compound; space group; system; functional; result
Sr₂GaVO₆; Fm3̄m; F-on-O substitution (F(O)), 1 out of 24; HSEsol; "calculated largest spacing between adjacent energy levels near the Fermi level 2.263 eV; calculated HOMO-LUMO gap 0.000 eV; total spin moment per cell 1 μ_B; maximum site-projected spin moment 0.288 μ_B"
PbFCl-type BaHCl; -; -; GGA-PBEsol; "calculated largest spacing between adjacent energy levels near the Fermi level 3.045 eV; calculated HOMO-LUMO gap 3.045 eV"